Simulation summary

r2SCAN+rVV10 run on NbRh (space group Pmma, #51) finished: net moment = 0.00 μB/atom
r²SCAN run on ZnS2 (space group Pa-3) (remark: without LO-TO splitting) finished: top optical phonon = 502 cm-1